At the hybrid DFT (HSE06) level, orthorhombic Ba4OSe3 in Pmm2 shows a theoretical min. direct gap of 2.75 eV and a theoretical Eg^SOC of 2.69 eV.

At the hybrid DFT (HSE06) level, orthorhombic Rb2PtC4N4 in Imma shows a theoretical min. direct gap of 3.48 eV, a theoretical Eg^SOC of 3.27 eV and a theoretical minimum vertical band gap in the presence of SOC of 3.27 eV.

According to hybrid DFT (HSE06), tetragonal UCs2Se2Br2 in I4/mmm has a theoretical min. direct gap of 2.05 eV.

At the hybrid DFT (HSE06) level, triclinic C9H6S2 in P-1 shows a theoretical min. direct gap of 2.48 eV and a theoretical Eg^SOC of 2.48 eV.

At the hybrid DFT (HSE06) level, trigonal Cr3SeI4Cl3 in P3m1 shows a theoretical min. direct gap of 1.95 eV and a theoretical Eg^SOC of 1.51 eV.

According to hybrid DFT (HSE06), monoclinic C4H13Cl2N5O2 in C2/c has a theoretical min. direct gap of 4.88 eV and a theoretical Eg^SOC of 4.78 eV.

At the hybrid DFT (HSE06) level, orthorhombic RbCuSb2Se4·H2O in Pnma shows a theoretical min. direct gap of 1.00 eV, a theoretical Eg^SOC of 0.94 eV and a theoretical minimum vertical band gap in the presence of SOC of 0.94 eV.

At the r²SCAN+rVV10 level, triclinic C21H15NS in P-1 shows a theoretical min. direct gap of 2.30 eV.